HSE06-D3(BJ)//r2SCAN+rVV10 with a ωB97M-V cluster correction predicts that the etch step (*O)SiF3 + MeOH(g) → *OH + SiF3(OCH3)(g) (MeOH breaking the last Si-O back bond; once the site has reacted with 2 HF) on hydroxylated (101) face of α-cristobalite (SiO<sub>2</sub>) bearing 4.9 Q³ silanols per nm² (1.63 nm² surface cell) (remark: r2SCAN+rVV10 missed its lab check on barriers; a higher saddle may lie on the way; the saddle covers only a later part of the step) has an energy barrier from the adsorbed reactants to the transition state of 1.33 eV and a barrier height relative to the separated reactants of 0.59 eV.